Q: What does AM05 give for Nb8Cu2AlIn in P422?
A: The near-Fermi-level density of states (DOS, window half-width ≈ 0.4 eV) is 0.882 states/eV per atom.

Q: What does DFT (LDA) give for Zr3Co4Ge4 in Immm (-2.4% biaxial strain in the (001) plane, other dimensions held)?
A: The near-Fermi-level density of states (DOS, window half-width ≈ 0.4 eV) is 0.698 states/eV per atom.